DFT results

Task: estimate the DFT (r2SCAN) result for a neutral antimony-on-titanium antisite defect (next to 4 In, 2 Sb and 6 Ti) in In₂Ti₅Sb (space group I4/mmm, #139) (32-site supercell).
Answer: mean radial displacement of the defect's first coordination shell (positive outward) 0.029 angstrom and maximum host-atom displacement Δr_max 0.198 angstrom

Q: What does r²SCAN+D3(BJ) give for a neutral antimony-site vacancy (site 1 of 5) in BiSb₅Se₆Te₃ (space group P1, #1) (30-site supercell)?
A: The mean radial displacement of the defect's first coordination shell (positive outward) is 0.053 angstrom and the maximum host-atom displacement Δr_max is 0.325 angstrom.

Task: estimate the DFT (r2SCAN) result for a neutral niobium-site vacancy in MoNbN₂ (space group Pmma, #51) (32-site supercell).
Answer: mean radial displacement of the defect's first coordination shell (positive outward) 0.030 angstrom and maximum host-atom displacement Δr_max 0.140 angstrom

Q: What does DFT (r2SCAN) give for a neutral yttrium-site vacancy (next to 6 Ga, 1 Pd and 7 Pt) in Ga₂PdPt₃Y₂ (space group P3m1, #156) (32-site supercell)?
A: The mean radial displacement of the defect's first coordination shell (positive outward) is -0.054 angstrom and the maximum host-atom displacement Δr_max is 0.437 angstrom.

Task: estimate the DFT (r2SCAN) result for a neutral nitrogen-site vacancy (site 3 of 5) in WNb₆C₂N₅ (space group P1, #1) (28-site supercell).
Answer: mean radial displacement of the defect's first coordination shell (positive outward) 0.023 angstrom and maximum host-atom displacement Δr_max 0.028 angstrom

Q: What does DFT (r2SCAN) give for a neutral arsenic-on-phosphorus antisite defect in AlIn₂PAs₂ (space group I4̄m2, #119) (30-site supercell)?
A: The mean radial displacement of the defect's first coordination shell (positive outward) is 0.062 angstrom and the maximum host-atom displacement Δr_max is 0.062 angstrom.

Task: estimate the DFT (r2SCAN) result for a neutral Ir-on-Rh antisite in IrRh (space group Pmmn) (32-atom cell).
Answer: mean radial displacement of the defect's first coordination shell (positive outward) -0.003 angstrom and maximum host-atom displacement Δr_max 0.009 angstrom

Q: What does DFT (r2SCAN) give for a neutral zinc-site vacancy (next to 4 S) in ordered Cd₀.₂₅Zn₀.₇₅S₀.₇₅Se₀.₂₅ (space group P3m1, #156) (32-site supercell)?
A: The mean radial displacement of the defect's first coordination shell (positive outward) is -0.019 angstrom and the maximum host-atom displacement Δr_max is 0.215 angstrom.

Q: What does DFT (r2SCAN) give for a neutral copper-site vacancy in CuAg₇ (space group P4/mmm, #123) (32-site supercell)?
A: The mean radial displacement of the defect's first coordination shell (positive outward) is -0.041 angstrom and the maximum host-atom displacement Δr_max is 0.067 angstrom.

Q: What does DFT (r2SCAN) give for a neutral aluminum-site vacancy (site 1 of 5) in Al₁₀Cu₃Ru₂ (space group P1̄, #2) (30-site supercell)?
A: The mean radial displacement of the defect's first coordination shell (positive outward) is -0.036 angstrom and the maximum host-atom displacement Δr_max is 0.415 angstrom.

Task: estimate the DFT (r2SCAN) result for a neutral germanium-site vacancy (site 3 of 4) in ordered Si₀.₅Ge₀.₅ (space group R3, #146) (48-site supercell).
Answer: mean radial displacement of the defect's first coordination shell (positive outward) -0.268 angstrom and maximum host-atom displacement Δr_max 0.336 angstrom

Task: estimate the DFT (r2SCAN) result for a neutral manganese-site vacancy (4-fold site) in cubic CdMn₇O₁₂ (40-site supercell).
Answer: mean radial displacement of the defect's first coordination shell (positive outward) 0.178 angstrom and maximum host-atom displacement Δr_max 0.277 angstrom

Q: What does DFT (r2SCAN) give for a neutral fluorine-site vacancy (site 2 of 3) in AgFrF₅ (space group C2/m, #12) (28-site supercell)?
A: The mean radial displacement of the defect's first coordination shell (positive outward) is -0.253 angstrom and the maximum host-atom displacement Δr_max is 0.534 angstrom.

Q: What does DFT (r2SCAN) give for a neutral germanium-site vacancy in LaKGeS₄ (space group P2₁, #4) (28-site supercell)?
A: The mean radial displacement of the defect's first coordination shell (positive outward) is -0.372 angstrom and the maximum host-atom displacement Δr_max is 1.397 angstrom.

Task: estimate the DFT (r2SCAN) result for a neutral oxygen-site vacancy in YO (space group R3̄m, #166) (28-site supercell).
Answer: mean radial displacement of the defect's first coordination shell (positive outward) 0.092 angstrom and maximum host-atom displacement Δr_max 0.138 angstrom

Task: estimate the DFT (r2SCAN) result for a neutral arsenic-on-iron antisite defect in RhFeSrAs₂ (space group I4̄m2, #119) (25-site supercell).
Answer: mean radial displacement of the defect's first coordination shell (positive outward) 0.367 angstrom and maximum host-atom displacement Δr_max 0.372 angstrom

Task: estimate the DFT (r2SCAN) result for a neutral Cu-on-Hf antisite (6-fold site) in Hf3Cu4Si4 (space group C2/m) (33-atom cell).
Answer: mean radial displacement of the defect's first coordination shell (positive outward) -0.034 angstrom and maximum host-atom displacement Δr_max 0.089 angstrom

Q: What does DFT (r2SCAN) give for a neutral Ga vacancy (site 3 of 4) in InGa7P8 (space group Amm2) (32-atom cell)?
A: The mean radial displacement of the defect's first coordination shell (positive outward) is 0.021 angstrom and the maximum host-atom displacement Δr_max is 0.068 angstrom.

Q: What does DFT (PBEsol) give for a neutral gold-on-zinc antisite defect in Zn₆Au₆Ca (space group P6/mmm, #191) (39-site supercell)?
A: The mean radial displacement of the defect's first coordination shell (positive outward) is 0.081 angstrom and the maximum host-atom displacement Δr_max is 0.316 angstrom.

Task: estimate the DFT (r2SCAN) result for a neutral arsenic-on-phosphorus antisite defect in CdSiAsP (space group I2₁2₁2₁, #24) (32-site supercell).
Answer: mean radial displacement of the defect's first coordination shell (positive outward) 0.070 angstrom and maximum host-atom displacement Δr_max 0.089 angstrom

Q: What does DFT (r2SCAN) give for a neutral tin-on-germanium antisite defect (next to 3 Ge and 1 Sn) in ordered Sn₀.₂₅Si₀.₂₅Ge₀.₅ (space group Pm, #6) (32-site supercell)?
A: The mean radial displacement of the defect's first coordination shell (positive outward) is 0.131 angstrom and the maximum host-atom displacement Δr_max is 0.132 angstrom.

Q: What does DFT (r2SCAN) give for a neutral magnesium-site vacancy (site 2 of 2) in Hg₅Mg₂Te₇ (space group Cm, #8) (42-site supercell)?
A: The mean radial displacement of the defect's first coordination shell (positive outward) is -0.184 angstrom and the maximum host-atom displacement Δr_max is 0.369 angstrom.

Task: estimate the DFT (r2SCAN) result for a neutral gold-on-gallium antisite defect (site 2 of 2) in Ga₃AuSc₄ (space group P4/mmm, #123) (32-site supercell).
Answer: mean radial displacement of the defect's first coordination shell (positive outward) -0.001 angstrom and maximum host-atom displacement Δr_max 0.203 angstrom

Task: estimate the DFT (r2SCAN) result for a neutral silicon-site vacancy (site 5 of 6) in ordered Sn₀.₁₂₅Ge₀.₁₂₅Si₀.₇₅ (space group P3m1, #156) (32-site supercell).
Answer: mean radial displacement of the defect's first coordination shell (positive outward) -0.499 angstrom and maximum host-atom displacement Δr_max 2.075 angstrom